Computed values

r²SCAN gives CoNi2Cu intermetallic [#160] a total magnetic moment per atom of 0.79 Bohr magnetons per atom.
r²SCAN+U predicts that PbNiAtO6 [P312] has a total magnetic moment per atom of 0.00 Bohr magnetons per atom.
r²SCAN gives WMnPt4 intermetallic [#123] a total magnetic moment per atom of 0.00 Bohr magnetons per atom.
r²SCAN+rVV10 gives cesium neptunium bromide (CsNpBr4) [#63] a total magnetic moment per atom of 0.00 Bohr magnetons per atom.